First-principles data

We ran DFT (PBEsol) on a sheet of PuCl3 and found that its largest local spin magnetic moment μ_spin is 4.639 μ_B. When SrY2Te4 (space group P2/m) is calculated with HSE06 hybrid DFT, the θD from elastic constants is 200.9 K.